Computed values

DFT-HSE06 run on W4TeS7 (R3m) finished: calculated E_g^dir = 2.13 eV
HSEsol run on orthorhombic ordered CsCuMg₀.₅Zn₀.₅Te₂ (C222, #21) finished: calculated E_g^dir = 2.27 eV, calculated E_g (with SOC) = 1.94 eV, D_calc = 5.52 g/cm³, decomposition energy ΔE_d (compound minus competing phases) = -6 meV per atom
DFT-HSE06 run on ordered inverse spinel Zn₂TiO₄ finished: calculated E_g^dir = 4.16 eV [measured: Zn2TiO4 (cubic inverse spinel, Fd-3m): optical gap = 3.56 eV (direct Tauc plot, phase assigned within multiphase powder, diffuse reflectance Tauc plot)]
DFT-HSE06 run on CdGeO₃ ilmenite finished: calculated E_g^dir = 3.52 eV
DFT-HSE06 run on orthorhombic CaTbGaTe₄ (Pnma, #62) (remark: 4f levels left out) finished: calculated E_g^dir = 1.67 eV, calculated E_g (with SOC) = 1.40 eV
DFT-HSE06 run on tetragonal Sr₄Sb₂O (I4̄2d, #122) finished: calculated E_g^dir = 1.12 eV
DFT-HSE06 run on trigonal NaLi₂In₄Rh₅F₃₀ (P3̄, #147) finished: calculated E_g^dir = 3.12 eV
DFT-HSE06 run on monoclinic Tl₆HgTcP₈O₁₆F₁₆ (C2/m, #12) finished: calculated E_g^dir = 3.11 eV
HSE06+D3 run on Cu2AuPS4 (I-4) finished: calculated E_g^dir = 2.05 eV, calculated E_g (with SOC) = 1.99 eV, D_calc = 5.60 g/cm³, decomposition energy ΔE_d (compound minus competing phases) = 68 meV per atom
DFT-HSE06 run on monoclinic Li₄Ca₃Si₂N₆ (C2/m, #12) finished: calculated E_g^dir = 4.02 eV
DFT-HSE06 run on orthorhombic InSn₂Te₂I (Cmcm, #63) finished: calculated E_g^dir = 0.33 eV
DFT-HSE06 run on monoclinic LiTl₂In₃F₁₂ (P2₁/c, #14) finished: calculated E_g^dir = 5.14 eV, calculated E_g (with SOC) = 5.04 eV
DFT-HSE06 run on monoclinic Pb₃ZrTi₂O₁₂ (P2/c, #13) finished: calculated E_g^dir = 1.90 eV
DFT-HSE06 run on orthorhombic Ac₃Sc₂AsS₆ (Cmc2₁, #36) finished: calculated E_g^dir = 1.66 eV, calculated E_g (with SOC) = 1.65 eV
DFT-HSE06 run on monoclinic HfGe₂MoTe₃O₂F₁₆ (C2, #5) finished: calculated E_g^dir = 2.78 eV
DFT-HSE06 run on orthorhombic BaPoO₃ (Pnma, #62) finished: calculated E_g^dir = 0.45 eV, calculated E_g (with SOC) = 1.04 eV
r2SCAN+rVV10 run on monoclinic RbGd₂AlTa₂O₁₀ (C2/c, #15) finished: calculated E_g^dir = 3.78 eV
DFT-HSE06 run on monoclinic Ca₂HfGeO₆ (P2₁/c, #14) finished: calculated E_g^dir = 6.40 eV, D_calc = 6.16 g/cm³, decomposition energy ΔE_d (compound minus competing phases) = 55 meV per atom
DFT-HSE06 run on tetragonal TiGe₂O₆ (P4₂/mnm, #136) finished: calculated E_g^dir = 3.27 eV, calculated E_g (with SOC) = 3.27 eV
DFT-HSE06 run on cubic Cs₆MgGe₈ (Pa3̄, #205) finished: calculated E_g^dir = 2.17 eV, calculated E_g (with SOC) = 2.06 eV
DFT-HSE06 run on tetragonal CuTaWO₆ (P4̄2₁m, #113) finished: calculated E_g^dir = 2.61 eV, calculated E_g (with SOC) = 2.37 eV, D_calc = 8.04 g/cm³, decomposition energy ΔE_d (compound minus competing phases) = 53 meV per atom
DFT-HSE06 run on rhombohedral Ca₅Cd₃O₈ (R3̄m, #166) finished: calculated E_g^dir = 4.24 eV
DFT-r2SCAN run on orthorhombic Na₂LiBa₄AgTe₄F₄ (P222, #16) finished: calculated E_g^dir = 2.85 eV, calculated E_g (with SOC) = 2.65 eV
DFT-HSE06 run on Mg2ZnBeTe4 (I-4) finished: calculated E_g^dir = 3.11 eV, calculated E_g (with SOC) = 2.81 eV, D_calc = 4.47 g/cm³, decomposition energy ΔE_d (compound minus competing phases) = 27 meV per atom